First-principles data

At the DFT (r2SCAN) level, alpha-quartz silicon(IV) oxide shows an energy relative to the P6222 structure of -8.22 meV/atom.